According to r2SCAN+rVV10, monoclinic CrAsS₄ (C2/m) (started as C2/m (form 2)) has a closest interatomic contact involving chromium of 2.371 Å.